{"compound": "a-SiO2 with 4.1 OH/nm²", "system": "etch step (*O)2Si(OH)2 + HF(g) → (*O)2SiF(OH) + H2O(g) (HF replacing OH, with a neighbouring group of the surface as the proton's relay), reactant-state bonds at one Si centre: r(Si–O) = 1.60/1.63/1.64/1.64 Å, cell area = 1.45 nm²", "method": "RPBE//r2SCAN+rVV10", "remark": "not checked against measurements; a better way to the gas may need less; one patch of a glass that a learned potential made; one site of one small amorphous model; the surface is metastable, as it has a lower form", "ΔE_des of the gaseous product [eV]": -0.41}